When MgRh₄Zn₂Ga in P4/mmm is calculated with r²SCAN, the hyperbolic bandwidth is 0.00 eV and the mean interband ε″ (800–2500 nm) is 17.

When Sc3OS in Cmcm is calculated with r²SCAN, the hyperbolic bandwidth is 0.00 eV and the mean interband ε″ (800–2500 nm) is 24.

We ran r²SCAN on In4Ga5Sn2 in P2/m and found that its hyperbolic bandwidth is 0.00 eV and its mean interband ε″ (800–2500 nm) is 97.

When TiAg4Zn5 in P4/mmm is calculated with r²SCAN, the hyperbolic bandwidth is 0.00 eV and the mean interband ε″ (800–2500 nm) is 38.

When BaCa₂Pd₉ in R-3m is calculated with r²SCAN, the hyperbolic bandwidth is 0.00 eV and the mean interband ε″ (800–2500 nm) is 35.

When YAuZn₄ in Cmcm is calculated with r²SCAN, the hyperbolic bandwidth is 0.00 eV and the mean interband ε″ (800–2500 nm) is 50.

When In3Ga8Sn3 in Immm is calculated with r²SCAN, the hyperbolic bandwidth is 0.00 eV and the mean interband ε″ (800–2500 nm) is 94.

When SrPd₂PtAs in P4/nmm is calculated with r²SCAN, the hyperbolic bandwidth is 0.00 eV and the mean interband ε″ (800–2500 nm) is 28.